Simulation summary

We ran PBEsol on HSE06 bands with spin–orbit coupling on SiGe [P-6m2] and found that its out-of-plane (c-axis) hole mobility at 300 K is 2043 cm²/(V s) and its hole drift mobility perpendicular to the plane of strain (T = 300 K) is 2043 cm²/(V s).